r²SCAN gives N substituting for S (3-fold site) in MgTi4S8 (R-3m, #166) (1 out of 32) a density of states within about 0.4 eV of the Fermi level of 0.429 states/eV per atom. HSE06 predicts that a slab cut parallel to the (100) plane of IrCuZnGa (approximately 10 Å thick, with Ag on the outermost Cu sites) has a work function of 4.42 eV.